With DFT-PBEsol, we obtain for the (0001) surface of HfZr3 (P63/mmc) (5.1 Å film) a density of states within about 0.2 eV of the Fermi level of 1.626 states/eV per atom.
Calculations on the PdNi(10-10) surface (R-3m, rhombohedral) (thickness t = 5.4 Å) with DFT-PBEsol yield a density of states within about 0.2 eV of the Fermi level of 1.692 states/eV per atom, a spin polarisation near the Fermi level of -73.08 % and a largest spin moment on one atom of 0.886 μB.
With DFT-PBEsol, we obtain for PtPdGeSi (Pmc21, orthorhombic) a density of states within about 0.2 eV of the Fermi level of 0.243 states/eV per atom.
With optB88-vdW, we obtain for TaN (P-62m) a density of states within about 0.2 eV of the Fermi level of 0.095 states/eV per atom.
Calculations on the IrPtGeSi(0 1 0) surface (P21/m, monoclinic) (thickness t = 7.3 Å) with DFT-PBE yield a density of states within about 0.2 eV of the Fermi level of 0.482 states/eV per atom.
With WC, we obtain for TiAu4 (I4/m, tetragonal) a density of states within about 0.2 eV of the Fermi level of 0.704 states/eV per atom.
Calculations on PdAu (R-3m, rhombohedral) with AM05 yield a density of states within about 0.2 eV of the Fermi level of 0.647 states/eV per atom and a mean Fermi velocity of 5.171 10⁵ m/s.
Calculations on the cubic lutetium dihydride(1 1 0) surface (thickness t = 3.5 Å) with DFT-PBEsol yield a density of states within about 0.2 eV of the Fermi level of 0.276 states/eV per atom.
Calculations on a (001)-oriented slab of elemental tin (t ≈ 9 Å, outermost Sn atoms replaced with Si) with WC yield a density of states within about 0.2 eV of the Fermi level of 0.476 states/eV per atom.
With DFT (LDA), we obtain for an atomically thin sheet of 3R-tantalum(IV) sulfide (4L) a density of states within about 0.2 eV of the Fermi level of 0.749 states/eV per atom.
With DFT-PBEsol, we obtain for the PdNiGe(1 0 0) surface (Pmn21, orthorhombic) (thickness t = 3.9 Å) a density of states within about 0.2 eV of the Fermi level of 0.943 states/eV per atom.
With DFT-PBEsol, we obtain for the (100) surface of Hf4AgCu (C2/m) (11.3 Å film) a density of states within about 0.2 eV of the Fermi level of 1.577 states/eV per atom.